DFT (PBE) predicts that PdRuNi2Ge2Si2 (Pm) (under an applied pressure of 20 GPa) has a first-shell Ni bond distance (max.) of 2.414 angstrom and a volume change of -9.593 %.
DFT (PBEsol) predicts that Ni2GeSi (Pmc21) (-3% biaxial strain in the (001) plane) has a first-shell Ni bond distance (max.) of 2.792 angstrom and an ε⊥ (normal to the (001) plane) of 3.766 %.
r2SCAN meta-GGA predicts that Co7Ni (Pmm2) has a first-shell Ni bond distance (max.) of 2.474 angstrom.
DFT-LDA gives Ti2PtNiSi4 (Pm) ((001) biaxial strain, ε = +1%) a first-shell Ni bond distance (max.) of 2.371 angstrom and an ε⊥ (normal to the (001) plane) of -0.976 %.